Calculated properties

Compound; Space group; Case; Theory; Remark; Formation enthalpy [eV]
TiTa5W6; C2/m; neutral Ta vacancy (site 2 of 3), 24-atom cell, from the pure elements; r2SCAN; -; 4.99
lanthanum silver cadmium phosphide LaAgCdP2; P3m1; neutral phosphorus-on-cadmium antisite, 30-atom host supercell, chemical potentials taken from the elemental phases; BLYP+D3; -; 2.62
Co-Pd-Ni compound CoPd2Ni9; P4/mmm; neutral palladium-on-nickel antisite (site 2 of 4), 48-atom host supercell, chemical potentials taken from the elemental phases; PET-OMat-S (machine-learned potential); -; 0.14
Mg-Pt-Ga compound MgPt5Ga; P4/mmm; neutral magnesium vacancy, 28-atom host supercell, chemical potentials taken from the elemental phases; r2SCAN; -; 3.53
Pt-Ni-Cu compound PtNiCu6; C2/m; neutral platinum-on-copper antisite (next to 8 Cu, 3 Ni and 1 Pt), 32-atom host supercell, chemical potentials taken from the elemental phases; HSE06; doubtful: it includes the strain energy of another functional's geometry; -0.22
niobium gold carbide Nb2AuC; R-3m; neutral niobium self-interstitial, 28-atom host supercell, chemical potentials taken from the elemental phases; r2SCAN; -; 2.20
Pt5Se9Te; P3m1; neutral selenium vacancy (site 2 of 9), 60-atom host supercell, chemical potentials taken from the elemental phases; r²SCAN+D3(BJ); -; 2.13
Ag-Zn-In compound Ag3Zn3In; P63/m; neutral indium-on-zinc antisite, 28-atom host supercell, chemical potentials taken from the elemental phases; HSE06; doubtful: it includes the strain energy of another functional's geometry; 0.38
Mg5ZnIn2; C2/m; neutral In vacancy, 32-atom cell, from the pure elements; r²SCAN+SOC; doubtful: it includes the strain energy of another functional's geometry; 0.79
La8Bi3Te4Se; R-3m; neutral La vacancy (next to 3 Bi and 3 Te), 32-atom cell, from the pure elements; OFR2; doubtful: it includes the strain energy of another functional's geometry; 2.58
HgZn3S3Se; R3m; neutral Se vacancy, 32-atom cell, from the pure elements; SevenNet-l3i5 (machine-learned potential); -; 2.14
hafnium titanium vanadium oxide Hf2TiVO8; Pmmm; neutral titanium-on-hafnium antisite (site 2 of 2), 36-atom host supercell, chemical potentials taken from the elemental phases; vdW-DF2; doubtful: it includes the strain energy of another functional's geometry; 0.91
PtPd12Bi3; P4/mmm; neutral Pt-on-Pd antisite (site 2 of 5), 32-atom cell, from the pure elements; r2SCAN; -; 0.27
Ti-Pt-Ni-Zn compound TiPtNiZn; I-4m2; neutral platinum vacancy, 32-atom host supercell, chemical potentials taken from the elemental phases; r²SCAN+SOC; -; 3.03
tin silicide SnSi2; P2/m; neutral silicon vacancy (site 1 of 4), 24-atom cell, Sn-rich growth conditions; r2SCAN; -; 1.79
Cd5S3Se2; C2; neutral sulfur vacancy (site 2 of 2), 30-atom host supercell, chemical potentials taken from the elemental phases; r2SCAN; -; 3.05